First-principles data

We ran RPBE on r2SCAN geometries on Ti migration by the vacancy mechanism in Ta2N (P-31m) (on Ta's site, paired with a vacancy of Ta) (remark: not checked against measurements; activation energies built on it missed their lab check) and found that its activation energy for migration within the (001) plane is 3.38 eV, its upper bound on the 3D migration barrier is 3.99 eV and its highest saddle-point energy for solute jumps, relative to the most stable solute–vacancy pair is 3.33 eV.
When the reaction AlH(CH3)* → AlH* + CH3* on Al-terminated θ-CuAl2(001) is calculated with r2SCAN+rVV10//rev-vdW-DF2 (remark: the same calculation in rev-vdW-DF2 missed its lab check), the activation energy from the adsorbed reactant is 0.46 eV.
We ran r2SCAN+rVV10 on RP Ba3Sn2O7 (stress-free) (remark: not checked against measurements) and found that its energy relative to 2 perovskite BaSnO3 + 1 rock-salt BaO is -454.3 meV per formula unit.
We ran r2SCAN on an H atom (neighbours Ga at 1.84 Å (which has 4 O), In at 2.03 Å (4 O); nearest O at 2.48 and 2.62 Å) at an O vacancy holding one H (charge 0; as H on metal; the missing O was bonded to 1 In and 2 Ga; nearest metals In at 1.8 Å, Ga at 1.9 Å, Ga at 2.4 Å, Zn at 2.8 Å and In at 3.0 Å) in amorphous In-Ga-Zn oxide (In:Ga:Zn = 2:3:1) (remark: not checked against measurements; a learned potential made the glass; this form is never the stable one in HSE06) and found that its ¹H a_iso is 297 MHz, its principal hyperfine parameter A_ii of ¹H (smallest in magnitude) is 290 MHz, its intermediate-magnitude principal value of the ¹H hyperfine tensor is 293 MHz and its strongest principal hyperfine coupling to the hydrogen-1 nucleus is 307 MHz.
When gaseous Co(CO)(NO)(NCMe)⁻ (doublet, anion of: (acetonitrile)(carbonyl)(nitrosyl)cobalt) is calculated with ωB97X-D3(BJ) (remark: the ion is at best metastable), the center–ligand internuclear distance R(Co–C) is 1.748 angstrom, the distance from the Co centre to the nearest ligand N atom is 1.737 angstrom, the longest Co(center)–N(ligand) distance is 1.889 angstrom, the C-Co-N bond angle (min.) is 103 °, the widest C–Co–N angle is 137 ° and the angle between two Co–N bonds is 120 °.
When an O atom (bonded to 1 In and 2 Ga; 3.95 Å from the defect) at an O vacancy holding two H (charge +2; as one H on metal and a hydroxyl; the missing O was bonded to 1 In and 2 Ga; nearest metals Ga at 1.8 Å, Ga at 1.9 Å, In at 2.4 Å, Ga at 3.4 Å and In at 3.8 Å) in amorphous InGaO_x (In/Ga = 1/1) is calculated with LAK on r2SCAN geometries (remark: such values missed their lab check; a learned potential made the glass), the ¹⁷O C_Q is 5.71 MHz.
When Ta (Im-3m) (under a constant hydrostatic pressure of 4 GPa, in tension along [111], other stresses relaxed, stress and strain counted from the hydrostatic state) is calculated with PBEsol (remark: past the first instability in r2SCAN), the true stress in tension at 22.5% strain is 26.5 GPa, the true stress in tension at 25% strain is 28.5 GPa, the true stress in tension at 27.5% strain is 30.2 GPa, the true stress in tension at 30% strain is 31.5 GPa, the true stress in tension at 32.5% strain is 32.3 GPa and the true stress in tension at 35% strain is 32.5 GPa.
When the La(Zr) defect in monoclinic ZrO2 (P2_1/c) (charge 0, spin 1/2, about C1 symmetry, nucleus: Zr with 7 O at 2.04 to 2.26 Å, 3.18 Å from the atom with the most spin) is calculated with DD-PBE0 on HSE06 geometries (remark: a lower, rearranged state exists), the e²qQ/h (⁹¹Zr) is -21.7 MHz and the integrated spin magnetization in the atom's Voronoi volume is -0.004 electrons.
We ran r2SCAN + T-matrix and Boltzmann transport on P on O's site in MgO (Fm-3m) (neutral, 1 unpaired electron, 1e20 defects/cm³) (remark: this method missed its lab check; leaves out scattering by the defect's spin or reorientation; the change in the bonds probably reaches beyond the atoms calculated) and found that its defect contribution to the mean phonon scattering rate at 2 THz is 2.2 ns⁻¹, its defect contribution to the mean phonon scattering rate at 3 THz is 16 ns⁻¹, its defect contribution to the mean phonon scattering rate at 4 THz is 79 ns⁻¹, its defect contribution to the mean phonon scattering rate at 6 THz is 320 ns⁻¹, its defect contribution to the mean phonon scattering rate at 8 THz is 220 ns⁻¹ and its defect contribution to the mean phonon scattering rate at 12 THz is 250 ns⁻¹.
When the reaction O-H* + Ru(C6H6)(chd) → O-Ru(chd)(C6H6·H)* (Ru(C6H6)(chd) = (benzene)(1,3-cyclohexadiene)ruthenium) on non-crystalline Al2O3 with 7.2 surface OH groups per square nanometer (1.11 nm² cell) is calculated with ωB97M-V//r2SCAN+rVV10 (remark: not checked against measurements; one patch of a glass that a learned potential made; the slab has a lower form), the ΔE_rxn (separated reactants → adsorbed products, surface annealed) is -0.07 eV.
We ran ωB97M-V without VV10//ωB97X-D3(BJ) on gaseous MoH5 (name: molybdenum pentahydride) and found that its permanent dipole moment is 1.18 D.
When Mo_6/graphene (unreacted with the surface) is calculated with rev-vdW-DF2 (remark: the same calculation in r2SCAN+rVV10 missed its lab check), the energy of the heaped or upright form less the flat-lying form is -2.11 eV.
We ran LAK + defect scattering theory on the Be(Rh) defect in Rh (Fm-3m) and found that its residual resistivity per atomic percent in the dilute limit is 3.21 μΩ cm per at.%.
When the N(O) defect in indium gallium zinc oxide InGaZnO4 (P2/m) (with its cations ordered, on the O site with 2 Ga + 2 Zn neighbours at a mean 1.99 Å, net spin 1 μB at charge +2 and 2 μB at charge +1, in a metastable form at charge +1) is calculated with HSE06 (remark: one charge is never the lowest (negative U); one charge would lose its carrier to a band), the offset ΔQ of the potential energy curve minima for charge states +2 and +1 is 3.65 amu^½ Å and the max. atomic displacement, +2/+1 is 0.19 angstrom.
When an O atom (bonded to 4 In at 2.10 to 2.21 Å) in amorphous InGaO_x (In/Ga = 3/1) (defect-free, quenched sample 2) is calculated with HSE06 on r2SCAN geometries (remark: such values missed their lab check; a learned potential made the glass), the ¹⁷O C_Q is 1.54 MHz.
We ran r2SCAN with HSE06 band edges on the As(C) defect in Si2CN4 (Aea2) (with chemical potentials relative to the elements of 0 eV for As and 0 eV for C) (remark: the host itself is unstable; the chemical potentials are unsure; not converged with the cell's size; not checked against measurements) and found that its charge-state +1 formation energy (E_F at the VB maximum) is 2.54 eV, its charge-state -1 formation energy (E_F at the VB maximum) is 4.98 eV and its E_form (E_F at midgap) is 2.10 eV.